Computed values

sodium metaborate (Cmc21, no. 36), +3% [010] uniaxial strain, lateral dimensions fixed by WC → calculated bandgap energy 4.39 eV
Sr4AsI5 (C2/m, no. 12) by DFT (PBEsol) → calculated bandgap energy 1.80 eV
Pt9AlGa2 (P-3m1, no. 164) by DFT (PBEsol) → calculated bandgap energy 0.00 eV
MoSi2-type Au2Al (I4/mmm, no. 139), ε_[110] = +0.8%, uniaxial by DFT (PBEsol) (remark: without LO-TO splitting) → highest-frequency Γ mode without LO–TO splitting 203 1/cm
Sc2Cd (Cmcm, no. 63) by DFT (PBEsol) → K0 66 GPa
LaZrTaO6 (P-31c) by HSE06 hybrid DFT → calculated bandgap energy 5.92 eV
SnSi11 (P3m1, no. 156) by DFT (PBEsol) (remark: doubtful: two programs disagree under PBEsol) → directionally averaged lattice thermal conductivity κL at 300 K 33.39 W/m·K, phonon thermal conductivity κph in the plane normal to c at 300 K 45.27 W/m·K, lattice thermal conductivity in the c direction at 300 K 9.629 W/m·K, average lattice thermal conductivity of the isotopically pure crystal at 300 K 35.25 W/m·K
ordered Hg0.4Zn0.6S0.2Se0.8 (R3m, no. 160) by PET-OMAD-S (machine-learned potential) → lowest optical-branch frequency at the BZ center (negative for an imaginary mode) 16.75 1/cm
ordered SrBr1.5Cl0.5 (P-4m2, no. 115) by r2SCAN meta-GGA → hole effective mass (harmonic mean over directions) 0.940 m_0, Hill shear modulus 10.70 GPa, Hill-averaged Young's modulus 28.92 GPa, highest zone-center phonon frequency of the computed cell 153.9 1/cm, enthalpy of mixing ΔH_mix from the Fm-3m end members SrCl2 and SrBr2 11.26 meV/atom, polycrystalline Poisson's ratio ν (Hill average) 0.351
Ca2MgTeS2 (C2/c) by HSE06 hybrid DFT → atomic volume 24.4 Å³ per atom
ordered Hg0.25Zn0.75Se0.25S0.75 (Pmm2, no. 25) by Stillinger-Weber (force field) → K0 77 GPa
Pb6HgTe7 (I4/mmm, no. 139) by vdW-DF (remark: doubtful: it includes the strain energy of another functional's geometry) → heat of formation -0.40 eV per atom
Ba2CuZnO4 (P4/mmm) by r2SCAN meta-GGA → length of lattice vector a 3.877 angstrom, unit-cell parameter c 9.302 angstrom, ρ_calc 5.552 g cm⁻³, mean nearest-neighbour (NN) spacing 2.060 angstrom
Pd4Ge (Cmmm, no. 65) by DFT (PBEsol) → atomic volume 15.5 Å³ per atom
Zr2Au (I4/mcm, no. 140) by HSE06 hybrid DFT → average DOS within approximately ±0.2 eV of the Fermi level 1.005 states/eV per atom
ordered Cs0.5K0.5InO (Cm, no. 8) by HSE06 hybrid DFT (remark: without LO-TO splitting) → highest-frequency Γ mode without LO–TO splitting 398 1/cm